PdMgSi (space group P2_1/c) by r2SCAN → formation enthalpy -0.5 eV atom⁻¹